At the r2SCAN+SOC level, the (001) facet of ZrMoGe (zirconium molybdenum germanide) (space group Pnma, orthorhombic) (film 12.4 angstroms in thickness) (remark: doubtful: it includes the strain energy of another functional's geometry) shows a surface energy per unit area of 2.29 J/m2.